rhombohedral Ta7Cu6 [R-3m, #166] was studied in PET-MAD-S 1.6 (machine-learned potential), where its softest optical mode frequency at q = 0 (negative if unstable) equals 66.75 cm⁻¹.

orthorhombic VSnO4 [Pmn21, #31] was studied in r2SCAN, where its softest optical mode frequency at q = 0 (negative if unstable) equals -255.4 cm⁻¹.

Within rVV10, C18H10Cl2N2O4 [P21/c] (at 1.5 GPa) is found to have a softest optical mode frequency at q = 0 (negative if unstable) of 45.15 cm⁻¹.

Within SevenNet-l3i5 (machine-learned potential), Ti4Co8Sn3Si [R-3m] is found to have a softest optical mode frequency at q = 0 (negative if unstable) of 40.37 cm⁻¹.

Rb2TlBr3 [Immm] was studied in r2SCAN, where its softest optical mode frequency at q = 0 (negative if unstable) equals 30.27 cm⁻¹.

Within SevenNet-0 (machine-learned potential), hexagonal Ti6ZnBi2 [P-62m, #189] is found to have a softest optical mode frequency at q = 0 (negative if unstable) of 76.20 cm⁻¹.

orthorhombic Y2TaAs3O [Immm, #71] was studied in HSE06, where its softest optical mode frequency at q = 0 (negative if unstable) equals -84.35 cm⁻¹.

Within PBEsol, rhombohedral Sr2LaTaO6 [R-3, #148] is found to have a softest optical mode frequency at q = 0 (negative if unstable) of 76.97 cm⁻¹, a mean clamped-ion dielectric constant of 4.491, a long-wavelength refractive index n∞ averaged over polarisation directions of 2.119 and a ne − no of -0.024.

Within PET-OMat-S (machine-learned potential), tetragonal Mg2FeIr4Ge3 [P-4m2, #115] is found to have a softest optical mode frequency at q = 0 (negative if unstable) of 33.93 cm⁻¹.

Within SevenNet-l3i5 (machine-learned potential), LiAu4 [Immm] is found to have a softest optical mode frequency at q = 0 (negative if unstable) of 39.72 cm⁻¹.

Within SevenNet-l3i5 (machine-learned potential), rhombohedral KYIn2I6 [R3, #146] is found to have a softest optical mode frequency at q = 0 (negative if unstable) of 19.20 cm⁻¹.

Within PET-OMat-S (machine-learned potential), tetragonal Cr7Ge [I4/mmm, #139] is found to have a softest optical mode frequency at q = 0 (negative if unstable) of 161.5 cm⁻¹.